Simulation summary

| compound | space group | case | functional | remark | ΔH$_{f}$ [eV per atom] |
|---|---|---|---|---|---|
| Al3In3Sb4As2 | P3m1 | - | SG4 | - | -0.06 |
| CsNa$_{2}$VO$_{4}$ | I$\bar{4}$2m | - | RPA@r2SCAN | doubtful: it includes the strain energy of another functional's geometry | -2.28 |
| La$_{4}$AgAuPb$_{4}$ | Cm | - | DFT-r2SCAN | doubtful: it includes the strain energy of another functional's geometry | -0.70 |
| Ti$_{6}$GaSi | P$\bar{6}$m2 | - | AM05 | doubtful: it includes the strain energy of another functional's geometry | -0.44 |
| BaSn | P4/mmm | - | DFT-PBEsol | - | -0.62 |
| W$_{2}$Mo$_{2}$Se$_{3}$Te$_{5}$ | Cm | - | rev-vdW-DF2 | - | -0.31 |
| In$_{4}$Al$_{2}$N$_{3}$As$_{3}$ | P3m1 | - | DFT-r2SCAN | - | -0.20 |
| Al2PSb | Ama2 | - | WC | doubtful: it includes the strain energy of another functional's geometry | -0.32 |
| SrAuSeF | P4/nmm | - | DFT-HSE06 | - | -2.03 |
| NaHgTe | C2/m | - | DFT-r2SCAN | - | -0.59 |
| Bi8TeSe3S2 | Pm | - | r2SCAN+D3(BJ) | - | -0.30 |
| Ta$_{5}$Al$_{6}$ | Cmmm | - | r2SCAN-L | doubtful: it includes the strain energy of another functional's geometry | -0.22 |
| Pd3Zn | Fm-3m | - | RPA@r2SCAN | - | -0.35 |
| Ga$_{2}$Te$_{2}$ClBr | P$\bar{1}$ | ordering with P$\bar{1}$ symmetry, 50% of pairs unlike | rVV10 | - | -0.68 |
| PbSnTe$_{2}$ | P$\bar{1}$ | chemically ordered, P$\bar{1}$ | PET-OMAD-S (machine-learned potential) | - | -0.33 |
| LiB3S5 | P1 | - | DFT-HSE06 | - | -0.62 |